Calculated properties

r²SCAN predicts that a neutral O-site vacancy (V$_\text{O}$) in Ba$_{2}$B$_{10}$O$_{17}$ [#2] (2i, frac. coords. 0.35 0.4 0.47, μ_O at the O-rich limit) has a defect formation energy of 5.50 eV.

r²SCAN gives a neutral N vacancy in beta-Si3N4 [P63/m] (site 6h at 0.33 0.3 0.25, N-rich) a defect formation energy of 5.81 eV.

r²SCAN gives a neutral Fe-site vacancy (V$_\text{Fe}$) in Ti$_{5}$FeNi$_{4}$ [#123] (Fe-rich) (remark: Another defect let the crystal relax to a form that is 6 meV per atom lower, so the crystal may be unstable, though in a metal so small a gain may come from the sampling of k-points) a defect formation energy of 1.02 eV.

r²SCAN gives a neutral N-site vacancy (V$_\text{N}$) in Ta$_{3}$Zn$_{3}$N [#227] (N-rich) a defect formation energy of 3.14 eV.

r2SCAN+rVV10 predicts that a neutral Se-site vacancy (V$_\text{Se}$) in ordered Sb$_{2}$Se$_{1.5}$S$_{1.5}$ [#11] (Wyckoff position 2e at (0.44, 0.25, 0.37), Se-rich limit) has a defect formation energy of 1.77 eV.

r²SCAN predicts that a neutral O-site vacancy (V$_\text{O}$) in Y$_{3}$GaO$_{6}$ [#36] (under O-rich growth conditions, 4a site at x = 0, y = 0.46, z = 0.72) has a defect formation energy of 5.09 eV.

r²SCAN gives a neutral Si-site vacancy (v$_\text{Si}$) in V$_{5}$Si$_{3}$ (pentavanadium trisilicide) [#140] (under Si-rich growth conditions, 4a site at x = 0, y = 0, z = 0.25) a defect formation energy of 3.11 eV.

r²SCAN predicts that a neutral Zn vacancy in BaZn2 [C2/c] (Zn-rich) has a defect formation energy of 0.63 eV.

r²SCAN gives a neutral Ge-site vacancy (V$_\text{Ge}$) in ordered Ge$_{0.1875}$Si$_{0.8125}$ [#1] (under Ge-rich growth conditions, 1a site at x = 0.0, y = 0.5, z = 0.25) (remark: ends as Si on Ge's site beside a vacancy of Si) a defect formation energy of 3.59 eV.

r2SCAN+U gives a neutral Pd vacancy in delafossite CoPdO2 [R-3m] (Pd-rich) a defect formation energy of 1.68 eV.

r²SCAN gives a neutral O-site vacancy (V$_\text{O}$) in La$_{3}$YO$_{6}$ [#148] (Wyckoff site 18f, x = 0.03, y = 0.21, z = 0.41, O-rich chemical potential) a defect formation energy of 6.75 eV.

r²SCAN predicts that a neutral vanadium-site vacancy (v$_\text{V}$) in VNi$_{3}$Al$_{2}$ [#123] (V-rich) (remark: ends as Ni on V's site beside a vacancy of Ni) has a defect formation energy of 1.87 eV.

r²SCAN predicts that a neutral Ge-site vacancy (V$_\text{Ge}$) in Li$_{2}$Pr$_{2}$Ge$_{3}$ [#63] (Wyckoff site 8f, x = 0, y = 0.06, z = 0.57, Ge-rich chemical potential) has a defect formation energy of 1.83 eV.

r²SCAN gives a neutral Sr-site vacancy (V$_\text{Sr}$) in SrBi$_{6}$O$_{4}$(PO$_{4}$)$_{4}$ [#2] (Sr-rich) a defect formation energy of 11.06 eV.

r²SCAN gives a neutral Ir-site vacancy (V$_\text{Ir}$) in RuIrO$_{4}$ [#109] (Ir-rich) a defect formation energy of 3.76 eV.

r²SCAN predicts that a neutral Ta vacancy in Sr2Ta2O7 [Cmc21] (site 4a at 0 0.34 0.49, Ta-rich) has a defect formation energy of 14.68 eV.

r2SCAN+U predicts that a neutral O-site vacancy (V$_\text{O}$) in orthorhombic YFO [#62] (Wyckoff position 8d at (0.2, 0.56, 0.69), in the O-rich limit) has a defect formation energy of 4.99 eV.

r²SCAN gives a neutral Cu-site vacancy (V$_\text{Cu}$) in CuNb$_{2}$O$_{6}$ (copper(II) niobate) [#60] (Cu-rich) a defect formation energy of 3.65 eV.

r²SCAN gives a neutral Y-site vacancy (V$_\text{Y}$) in Y$_{4}$C$_{7}$ [#14] (Wyckoff position 4e at (0.05, 0.16, 0.16), Y-rich limit) a defect formation energy of 4.87 eV.

r²SCAN gives a neutral Ti-site vacancy (V$_\text{Ti}$) in Ba$_{3}$SrTi$_{4}$O$_{12}$ [#107] (Ti-rich) a defect formation energy of 13.68 eV.

r²SCAN gives a neutral W vacancy in scheelite-type BaWO4 [I41/a] (W-rich) a defect formation energy of 13.28 eV.

r²SCAN predicts that a neutral Ge-site vacancy (V$_\text{Ge}$) in AlGeP [#156] (under Ge-rich growth conditions, 1a site at x = 0, y = 0, z = 0.74) has a defect formation energy of 2.79 eV.

r²SCAN gives a neutral N vacancy in Sc2Zr2N3 [C2/m] (site 2a at 0 0 0, N-rich) a defect formation energy of 4.33 eV.

r²SCAN gives a neutral Ni-site vacancy (V$_\text{Ni}$) in MgCu4Sn-type LaMgNi$_{4}$ (Ni-rich) a defect formation energy of 1.36 eV.